First-principles data

Q: What does DFT-r2SCAN give for a recoiling Si atom in Si3N4 (β-Si3N4 structure, bonded to 4 N, 182-atom cell at 0 K, kicked about 3° off the line of one of its bonds, towards that neighbour, 3° from pointing at a bonded neighbour, 90° from the c axis, on a line that passes 0.1 Å from the N atom 1.7 Å ahead, one trajectory after a recoil of 22.6 eV) (remark: not checked against measurements)?
A: The max. PE over trajectory frames (perfect lattice taken as zero) is 16.91 eV.

Q: What does HSE06 on r²SCAN geometries give for the Si knock-on in silicon (Fd-3m) (144-atom simulation box at 0 K, one trajectory at recoil energy 14.3 eV, 4 bonded Si neighbours, knock-on along [0.83 -0.98 -1] at 5° to the direction towards one of them, Si atom 2.4 Å forward along the recoil axis and 0.2 Å off it) (remark: not checked against measurements)?
A: The max. PE over trajectory frames (perfect lattice taken as zero) is 11.72 eV.

Q: What does r²SCAN molecular dynamics give for the Ge knock-on in germanium (Fd-3m) (144-atom simulation box at 0 K, one trajectory at recoil energy 27.1 eV, 4 bonded Ge neighbours, knock-on along [0.69 1 -0.38] at 54° to the direction towards one of them, Ge atom 4.5 Å forward along the recoil axis and 1.3 Å off it)?
A: The ΔE_pot at 5.3 fs (relative to the pristine crystal) is 0.90 eV, the ΔE_pot at 8.01 fs (relative to the pristine crystal) is 1.76 eV, the ΔE_pot at 12.16 fs (relative to the pristine crystal) is 3.07 eV, the ΔE_pot at 17.87 fs (relative to the pristine crystal) is 4.18 eV, the ΔE_pot at 26.72 fs (relative to the pristine crystal) is 5.71 eV and the ΔE_pot at 39.68 fs (relative to the pristine crystal) is 10.79 eV.

Q: What does r²SCAN molecular dynamics give for the N knock-on in aluminum nitride (P6_3mc) (wurtzite, PKA bonded to 4 Al, 192-atom supercell at 0 K, recoil direction [-1 0.57 0.43 0.55], 33° from the direction to a bonded neighbor, impact parameter 1.0 Å with the Al atom 1.6 Å ahead, single trajectory at a PKA energy of 20.6 eV)?
A: The ΔE_pot at 26.38 fs (relative to the pristine crystal) is 15.64 eV, the ΔE_pot at 39.42 fs (relative to the pristine crystal) is 16.29 eV, the ΔE_pot at 60.47 fs (relative to the pristine crystal) is 17.48 eV, the ΔE_pot at 88.54 fs (relative to the pristine crystal) is 14.65 eV, the ΔE_pot at 130.65 fs (relative to the pristine crystal) is 14.16 eV and the ΔE_pot at 197.31 fs (relative to the pristine crystal) is 13.97 eV.

Q: What does r²SCAN molecular dynamics give for the Si knock-on in silica (α-quartz type, PKA coordinated by 4 O, 180-atom supercell, 0 K, recoil direction [-0.76 1 -0.24 0.7], 9° from the direction to a bonded neighbor, impact parameter 0.2 Å with the O atom 1.6 Å ahead, PKA energy 29.7 eV, single trajectory)?
A: The ΔE_pot at 37.07 fs (relative to the pristine crystal) is 19.67 eV, the ΔE_pot at 56.87 fs (relative to the pristine crystal) is 21.95 eV, the ΔE_pot at 82.84 fs (relative to the pristine crystal) is 19.47 eV, the ΔE_pot at 123.93 fs (relative to the pristine crystal) is 19.02 eV, the ΔE_pot at 185.37 fs (relative to the pristine crystal) is 16.88 eV and the ΔE_pot at 278.12 fs (relative to the pristine crystal) is 15.30 eV.